DFT results

Formula & Symmetry & System & Functional & Remark & Result & experiment \\
\hline
PdEuKO3 & C2/m, no. 12 & - & r2SCAN & - & rms displacement along one axis at 298 K (K) 0.111 Å; rms displacement along one axis at 298 K (Eu) 0.076 Å; rms displacement along one axis at 298 K (Pd) 0.069 Å; rms displacement along one axis at 298 K (O) 0.097 Å & - \\
Sr3UO6 & P21/c & - & r2SCAN & - & formation energy -3.3 eV per atom & Sr3UO6 (P21): formation enthalpy = -3263.1 kJ/mol (298 K, from dissolution in 6.00 M HNO3, solution calorimetry) \\
SnAgF5 & C2/c, no. 15 & - & r2SCAN & has imaginary modes & highest polar longitudinal frequency 652 cm-1 & - \\
TiHf2Sr3O9 & P-3m1, no. 164 & electrons & HSE06 + spin-orbit coupling & - & Seebeck coefficient at 600 K (doping 1e+18 per cm³) -682 μV/K; Seebeck coefficient at 600 K (doping 1e+19 per cm³) -485 μV/K; Seebeck coefficient at 600 K (doping 1e+20 per cm³) -293 μV/K; Seebeck coefficient at 600 K (doping 1e+21 per cm³) -131 μV/K & - \\